First-principles data

[PBEsol] trigonal MoSiC2 (P3m1): near-Fermi-level density of states (DOS, window half-width ≈ 0.4 eV) = 0.411 states/eV per atom
[PBE] triclinic Sr2Pd2In (P-1), mercury incorporated on the indium sublattice (Hg_In), sublattice concentration 1/6: near-Fermi-level density of states (DOS, window half-width ≈ 0.4 eV) = 0.467 states/eV per atom
[PBEsol] AlB2-type HfB2 (P6/mmm), carbon incorporated on the boron sublattice (C_B), sublattice concentration 1/16: near-Fermi-level density of states (DOS, window half-width ≈ 0.4 eV) = 0.137 states/eV per atom
[PBE] rhombohedral Ni4As3Se5 (R3), magnesium incorporated on the nickel sublattice (Mg_Ni) (next to 3 As and 3 Se), sublattice concentration 1/8: near-Fermi-level density of states (DOS, window half-width ≈ 0.4 eV) = 0.469 states/eV per atom